## MgO [Fm-3m], C on O's site
HSE06 hybrid DFT results
remark: a charge may not be stable; the carriers may be the host's own; a further charge may be stable
max. stable charge state q: 6 e

## γ-InSe [R3m], point defect Si_Se, on the 3a site with 3 In neighbours at a mean 2.65 Å
DD-RSH-CAM results
remark: a further charge may be stable
max. stable charge state q: 0.00 e